First-principles data

DFT (PBEsol) predicts that ZnCd3O4 [#221] (remark: doubtful: the cell and its end members may not have kept one structure) has an energy of mixing ΔE_mix (reference states: CdO and ZnO, both in space group Fm-3m) of 72.24 meV per atom.